Task: estimate the SevenNet-l3i5 (machine-learned potential) result for orthorhombic Mg6As2BiSb (Aem2).
Answer: shear modulus (Hill average) 17.37 GPa, Young's modulus (Hill average) 45.28 GPa, highest zone-centre vibration of the computed cell 271.8 cm⁻¹ and energy relative to the Fmm2 order -6.358 meV/atom

Task: estimate the AM05 result for trigonal indium(III) bromide (P-3m1) (at 12 GPa).
Answer: density of states at the Fermi level 0.220 states/eV per atom and mean Fermi velocity 2.212 10⁵ m/s

Task: estimate the PBE result for Co2PdPtCu4 (P4mm) (at 15 GPa).
Answer: density of states within about 0.2 eV of the Fermi level 0.683 states/eV per atom, spin polarisation near the Fermi level -47.30 % and largest spin moment on one atom 1.677 μB

Q: What does PBEsol give for orthorhombic ZrMoGeSi3 (Amm2) (under uniaxial strain of -0.75% in the [100] direction)?
A: The lattice constant a is 4.611 Å, the lattice constant b is 4.694 Å, the lattice constant c is 8.312 Å, the density is 6.352 g/cm³, the mean distance to the nearest neighbour is 2.679 Å and the shortest distance from Mo to its first shell of neighbours is 2.684 Å.

Task: estimate the r²SCAN result for C14 Laves phase ThMn2 (under +3% shear between [0001] and [1-100]).
Answer: net moment 2.12 μB per atom

Task: estimate the PBEsol result for rhombohedral ordered Hg0.5Cd0.5O (R3m) (remark: without LO-TO splitting).
Answer: top optical phonon 446 cm⁻¹

Q: What does LDA give for orthorhombic ZrWSi2 (Pmmm)?
A: The volume is 15.4 Å³ per atom.

Q: What does rev-vdW-DF2 give for rhombohedral Ge2Ga2Te5 (R3m) ((0001) plane strained biaxially by +1.5%)?
A: The lattice constant a is 4.157 Å, the lattice constant c is 50.01 Å, the density is 6.142 g/cm³, the mean distance to the nearest neighbour is 2.830 Å, the shortest distance from Ge to its first shell of neighbours is 2.811 Å and the strain normal to the (0001) plane is -1.543 %.